Formula, Symmetry, System, Theory, Result
RuCu₄Al₁₀, R-3m, +1.6% (0001) biaxial strain, DFT-PBEsol, average DOS within approximately ±0.4 eV of the Fermi level 0.344 states/eV per atom; ΔE vs. the undeformed cell 4.587 meV atom⁻¹; average in-plane stress (σxx + σyy)/2 (tensile > 0) 2.961 GPa
NbPCl, P-6m2, under 6 GPa, DFT-PBE, average DOS within approximately ±0.4 eV of the Fermi level 0.588 states/eV per atom
RuCo₂PdSi₈, Pmmm, under 16 GPa, optB88-vdW, average DOS within approximately ±0.4 eV of the Fermi level 0.281 states/eV per atom
TaMo₅N₆, C2/m, "+2.4% [010] uniaxial strain, lateral dimensions fixed", DFT-PBE, average DOS within approximately ±0.4 eV of the Fermi level 0.441 states/eV per atom